When TiSi₂ (Strukturbericht C54), (101) twin boundary, Si on Ti site (one antisite atom per 0.80 nm², with a the shortest axis and c the longest) is calculated with RPBE (remark: not checked against measurements), the antisite-induced change in the ideal work of separation, per antisite atom, in the Rice-Wang model (negative if cohesion is weakened), antisite atom at the lowest-energy site on either fracture surface is -2.49 eV.